Computed values

We ran rev-vdW-DF2 on rhombohedral NaTaN₂ (R3̄m) (-0.8% biaxial strain in the (11-20) plane) (remark: doubtful) and found that its electron effective mass is 0.62 m_e.
We ran DFT (LDA) on orthorhombic CaSn (Cmcm) and found that its volume is 28.1 Å³/atom.
When 1T-palladium ditelluride (+0.8% biaxial strain in the (0001) plane) is calculated with SevenNet-0 (machine-learned potential), the lowest optical phonon at the zone centre (negative if imaginary) is 56.62 cm⁻¹.
We ran DFT-PBEsol on calcium carbide-I (at 5 GPa) and found that its elastic constant C11 is 133.0 GPa, its elastic constant C12 is 57.62 GPa, its elastic constant C13 is 20.33 GPa, its elastic constant C33 is 310.4 GPa and its elastic constant C44 is -2.38 GPa.